Computed values

Tl2AsHS4 (#1) by r2SCAN+rVV10 shifted to the HSE06 gap => computed onset above band gap 0.40 eV, onset of direct absorption at 10 per μm 3.06 eV, direct absorption at 589 nm 0.00 per μm, efficiency of an ideal solar cell 0.5 μm thick by direct absorption 6.7 %
Sc3Ni2 (#164) by r2SCAN => nearest neighbours (Sc–Ni) 2.66 Å
Sc2Pt2Si (C2/c) by r2SCAN => wavelength (dip in reflectance) 400 nm, reflectance (dip in reflectance) 40 %
FrGdW2O8 (#15) by r2SCAN+U => electrons per atom (filled shells, Gd 5d) 1.1, band centre from the valence band top (filled shells, Gd 5d) -2.74 eV, electrons per atom (filled shells, Gd 4f) 7.1, band centre from the valence band top (filled shells, Gd 4f) -2.52 eV, electrons per atom (filled shells, W 5d) 3.0, band centre from the valence band top (filled shells, W 5d) -3.76 eV